Q: What does one-shot HSE06 on r2SCAN+rVV10 orbitals and geometries give for a free-standing (001) slab of polar orthorhombic (Pca21) HfO₂ with 2 cation layers (polar axis: c, adsorbates: none, face labels: as-cut polarization) (remark: not checked against measurements; the film left that phase as it relaxed, and what it became depends on the search)?
A: The excess energy per surface area (mean of both faces, relative to the crystal) is 1.255 J/m² and the energy relative to the bulk monoclinic (P21/c) phase is 1097.7 meV per cation.

Task: estimate the r2SCAN+rVV10 result for a free-standing (111) slab of polar orthorhombic (Pca21) Hf₀.₅Zr₀.₅O₂ with 2 cation layers (polar c axis, alternating Hf and Zr planes, relaxed in-plane lattice parameters, as-cut areas used, clean surfaces labeled by the as-cut polarization) (remark: not checked against measurements; the film left that phase as it relaxed, and what it became depends on the search).
Answer: excess energy per surface area (mean of both faces, relative to the crystal) 1.137 J/m², energy relative to the bulk monoclinic (P21/c) phase 844.0 meV per cation and vacuum level at the polarization's positive face minus that at its negative face -0.39 eV

Task: estimate the r2SCAN+rVV10 result for a free-standing (011) slab of polar orthorhombic (Pca21) ZrO₂ with 8 cation layers (polar axis [001], clean surfaces, cell relaxed in plane, unrelaxed areas, surfaces named by the polarization before relaxation) (remark: not checked against measurements; the film left that phase as it relaxed, and what it became depends on the search).
Answer: excess energy per surface area (mean of both faces, relative to the crystal) 1.270 J/m², energy relative to the bulk monoclinic (P21/c) phase 409.5 meV per cation and vacuum level at the polarization's positive face minus that at its negative face 0.00 eV